## tetragonal CrFeSiGe [P4/nmm], m/n superlattice, m = 1, n = 1
MACE-MPA-0 (machine-learned potential) results
mean atomic volume: 12 Å³ per atom

## hexagonal SrAuSi [P6̄m2]
SevenNet-l3i5 (machine-learned potential) results
B0: 60 GPa

## AlN [F-43m]
r2SCAN results
Vickers hardness (empirical model): 20.09 GPa
longitudinal wave speed cL in a polycrystal: 10.92 km s⁻¹
S-wave velocity of the polycrystalline material: 6.380 km s⁻¹
Debye temperature from elastic constants: 964.8 K
measured: AlN (P63mc): Knoop hardness 1200 kgf/mm² (ceramic, 100 g load), transverse speed of sound 6.27 km/s (typical polycrystalline ceramic, density 3.23 g/cm3), Debye temperature 1150 K (298 K); AlN (wurtzite, P63mc): longitudinal speed of sound 11354 m/s

## monoclinic ordered Na₂Si₀.₅Ge₀.₅O₃ [Cm], m/n superlattice, m = 2, n = 2
PBEsol+D3 results
remark: doubtful
mh* (harmonic average over directions): 4.748 m0

## tetragonal HfNi₂Si₂ [I4/mmm]
RPA@r²SCAN results
E_f: -0.7 eV per atom

## hexagonal Ru₂BC [P6̄m2], m/n superlattice, m = 3, n = 3
RPA@r²SCAN results
E_f: 0.1 eV per atom

## SiGeS4 [Pc], 2 + 2 superlattice
PBEsol results
E_f: -0.5 eV per atom

## rhombohedral Sc₃InSe₃S₃ [R3], m/n superlattice, m = 2, n = 2
PBEsol results
mean atomic volume: 22 Å³ per atom

## rhombohedral Sc₄Os₃Ru₃Co₂ [R3̄m], m/n superlattice, m = 1, n = 1
HSE06 results
remark: doubtful: the cells may be in different spin or electronic states, so their differences needn't come from the stated change
N(E) within ~0.4 eV of EF: 0.482 states/eV per atom
near-EF spin polarization: -21.46 %
maximum local spin moment: 1.871 μB

## orthorhombic ordered Hf₀.₅Ti₀.₅In₀.₅Al₀.₂₅Ga₀.₂₅ [Pmm2], m/n superlattice, m = 1, n = 1
PET-OMat-S (machine-learned potential) results
mean atomic volume: 19 Å³ per atom

## cubic ScNi₄Zn [F4̄3m]
SevenNet-0 (machine-learned potential) results
mean atomic volume: 13 Å³ per atom

## TiCl2I2 [Cmmm]
MS-B86bl results
remark: doubtful: it includes the strain energy of another functional's geometry
E_f: -1.0 eV per atom

## hexagonal NbMo₂Ru₃ [P6̄m2]
RPA@PBEsol results
remark: doubtful: it includes the strain energy of another functional's geometry
E_f: 0.1 eV per atom

## orthorhombic MoWRhCo [Pmmm], m/n superlattice, m = 2, n = 2
PBEsol results
remark: doubtful: differences from other cells or methods may come from unequal k-meshes, smearings or other settings
N(E) within ~0.4 eV of EF: 0.737 states/eV per atom

## rock-salt InP [Fm-3m]
rSCAN results
N(E) within ~0.4 eV of EF: 0.456 states/eV per atom

## monoclinic ordered Zr₀.₅Ti₀.₅Si₂ [C2/m], m/n superlattice, m = 2, n = 2
r2SCAN results
N(E) within ~0.4 eV of EF: 0.272 states/eV per atom